{"compound": "ordered Zr₀.₇₅Ti₀.₂₅N (100)", "space_group": "I4/mmm", "system": "thickness t = 11.2 Å", "method": "r2SCAN+SOC", "specific surface energy [J m-2]": 1.51}
{"compound": "wurtzite InBi (112̄0)", "system": "thickness t = 4.7 Å", "method": "PET-MAD-S 1.6 (machine-learned potential)", "specific surface energy [J m-2]": 0.30}
{"compound": "Ca₂Pd₂Cu (100)", "space_group": "Fdd2", "system": "thickness t = 9.6 Å", "method": "DFT-PBEsol", "specific surface energy [J m-2]": 1.17}
{"compound": "Ag₂CuZn₃ (010)", "space_group": "Cmmm", "system": "thickness t = 19.0 Å", "method": "DFT-PBEsol", "specific surface energy [J m-2]": 1.27}
{"compound": "PuRu (110)", "space_group": "Pm3̄m", "system": "thickness t = 7.0 Å", "method": "DFT (r2SCAN)", "remark": "doubtful: it includes the strain energy of another functional's geometry", "specific surface energy [J m-2]": 1.24}
{"compound": "BaHfAs₂ (112̄0)", "space_group": "P6₃/mmc", "system": "thickness t = 4.0 Å", "method": "DFT (r2SCAN)", "specific surface energy [J m-2]": 0.56}
{"compound": "Pt₂NiCu₃ (001)", "space_group": "I4₁/amd", "system": "thickness t = 11.0 Å", "method": "MACE-MPA-0 (machine-learned potential)", "specific surface energy [J m-2]": 1.50}
{"compound": "NiCo2Ge2", "space_group": "P-6m2", "system": "(11-20) surface, 7.7 Å film", "method": "DFT (LDA)", "remark": "not the ground state; doubtful: it includes the strain energy of another functional's geometry", "specific surface energy [J m-2]": 1.83}